DFT results

Hf2N2O [P1] by r²SCAN → electron effective mass at 21° from [110] 0.62 m_0, electron effective mass at 6° from [1−11] 0.68 m_0, electron effective mass at 15° from [011] 0.74 m_0
Li8Se6U [R-3] by r²SCAN → in-plane (ab) electron effective mass 22 m_0, effective electron mass in the c direction 7.7 m_0
O3PrV [P21/c] by r2SCAN+U → effective electron mass at 11° to the c direction 23 m_0, me* along b 24 m_0, electron effective mass at 11° from the normal to the bc plane 33 m_0
H3INNa [P21/m] by r2SCAN+rVV10 → electron effective mass at 16° from [101] 0.33 m_0, me* along b 0.36 m_0, electron effective mass at 10° from [10−1] 0.38 m_0
α-H2Mg [P42/mnm] by r²SCAN → in-plane (ab) electron effective mass 0.52 m_0, effective electron mass in the c direction 0.50 m_0
BiCl6CsHg [P312] by r2SCAN+rVV10 → in-plane (ab) electron effective mass 1.3 m_0, effective electron mass in the c direction 1.3 m_0
LiAm(CO3)2 [C2/c] by r²SCAN → effective electron mass at 5° to the c direction 9.5 m_0, electron effective mass at 5° from the normal to the bc plane 36 m_0, me* along b 36 m_0
AgBr8La2Rb [P2/m] by r2SCAN+rVV10 → me* along b 17 m_0, electron effective mass at 4° from [10−1] 21 m_0
Ba3CdO9Re2 [P-3m1] by r²SCAN → in-plane (ab) electron effective mass 1.4 m_0, effective electron mass in the c direction 3.3 m_0
Br8HgSr3 [R-3m] by r2SCAN+rVV10 → in-plane (ab) electron effective mass 0.43 m_0, effective electron mass in the c direction 0.53 m_0
AlMnO6Te [C2/c] by r2SCAN+U → electron effective mass at 19° from [101] 0.62 m_0, electron effective mass at 13° from [10−1] 2.6 m_0, me* along b 3.4 m_0
Cl5NiRb2 [I4mm] by r2SCAN+U+rVV10 → in-plane (ab) electron effective mass 2.2 m_0
Cu(HSeO3)2·2H2O [P21/c] by r2SCAN+rVV10 → effective electron mass in the c direction 20 m_0
LiYb4AuO8 [Cmmm] by r²SCAN → electron effective mass along the a axis 17 m_0, effective electron mass in the c direction 21 m_0
Ag7F31Zr6 [R-3] by r²SCAN → in-plane (ab) electron effective mass 0.76 m_0, effective electron mass in the c direction 0.86 m_0
C11H16BrN [P21] by r2SCAN+rVV10 → effective electron mass at 13° to the c direction 6.1 m_0, me* along b 6.2 m_0, electron effective mass at 13° from the normal to the bc plane 10 m_0
Br2Cs2F4Zr [I4/mmm] by r2SCAN+rVV10 → in-plane (ab) electron effective mass 16 m_0, effective electron mass in the c direction 5.6 m_0
monoclinic MnS4Sb2 by r2SCAN+rVV10 → me* along b 0.22 m_0, electron mass 23° off the ab-plane normal 1.2 m_0, conduction-band effective mass at 23° from the a axis 1.6 m_0
Bi2STe2 [P21/m] by r2SCAN+rVV10 → electron effective mass along the a axis 0.049 m_0, me* along b 0.67 m_0, effective electron mass along c* 16 m_0
Cs3PrY2Se6 [C2/m] by r2SCAN+rVV10 → electron effective mass along the a axis 0.45 m_0, me* along b 0.45 m_0, effective electron mass along c* 0.59 m_0
BiO4Ru [Pc] by r²SCAN → effective electron mass at 14° to the c direction 1.3 m_0, me* along b 2.3 m_0, electron effective mass at 14° from the normal to the bc plane 4.4 m_0
Br8CeInK2 [P2/m] by r2SCAN+U → me* along b 0.91 m_0, electron effective mass at 18° from [101] 1.8 m_0, electron effective mass at 17° from [10−1] 8.0 m_0
SrNb2O6 [C2/m] by r²SCAN → me* along b 0.61 m_0, electron effective mass at 4° from the normal to the bc plane 1.6 m_0, effective electron mass at 4° to the c direction 6.7 m_0
B4Cs2O9Si [C2] by r²SCAN → effective electron mass at 11° to the c direction 0.54 m_0, me* perpendicular to that axis 0.66 m_0